{"formula": "CaAg₂As₂ (calcium silver arsenide)", "sg": "#164", "xc": "BEEF-vdW", "cell volume per atom [Å^3/atom]": 23}
{"formula": "Hf2TiS3Se3", "sg": "R3", "xc": "LDA", "cell volume per atom [Å^3/atom]": 21}
{"formula": "BiSb3Se4Te2", "sg": "R3m", "xc": "mBJ", "calculated lowest direct band-gap energy E_dir [eV]": 0.590}
{"formula": "BaMg₄Ge₃ (barium magnesium germanide)", "sg": "#123", "xc": "MS1", "mean density of states in a window of roughly ±0.2 eV centred on EF [states/eV per atom]": 0.118}
{"formula": "MgTi₂Pt₂ intermetallic", "sg": "#71", "xc": "r2SCAN", "magnetic moment per atom [Bohr magnetons per atom]": 0.3}
{"formula": "La2YO3", "sg": "P-3m1", "xc": "r2SCAN", "cell volume per atom [Å^3/atom]": 16}
{"formula": "TaMoW₂ intermetallic", "sg": "#225", "case": "with the lattice vectors of TaNbW₂", "xc": "optB88-vdW", "mean density of states in a window of roughly ±0.2 eV centred on EF [states/eV per atom]": 0.412, "Fermi-surface average of vF [10⁵ m/s]": 7.425}
{"formula": "Al1 As2 In2 Sb1", "sg": "#119", "case": "pressurized to 3 GPa", "xc": "r2SCAN", "calculated band-gap energy [eV]": 0.7}